LaTiO2N in Ima2 / DFT (r2SCAN) / E_form: -2.96 eV atom⁻¹
Zn4Sb7AsO16 in Pm / r2SCAN+rVV10 with the gap of HSE06, with independent particles / thin-film extinction coefficient (k) at λ = 193 nm: 1.13 / 193 nm refractive index (RI) of the film: 2.03
ZnGe2B12 in Pnma / r2SCAN+rVV10 with the gap of HSE06, with independent particles / thin-film extinction coefficient (k) at λ = 633 nm: 0.00 / 633 nm refractive index (RI) of the film: 3.07
Ni4SiB in P21/m, (210) surface, no spin / DFT (r2SCAN) / surface energy γ: 1.98 J m-2
K3SrSi8 in P6/mmm / r2SCAN, from the optical spectrum / free-carrier plasma energy: 4.52 eV
Heusler AgAuZn2 / DFT (r2SCAN) / B0: 124 GPa
montroydite (HgO) in Pnma / r2SCAN+U / E_form: -0.48 eV atom⁻¹; vs measured: formation enthalpy = -90.83 kJ/mol (montroydite (red, orthorhombic), 298.15 K)
NaMg5CdInO8 in Immm / hybrid DFT (HSE06) / computed band gap Eg: 4.32 eV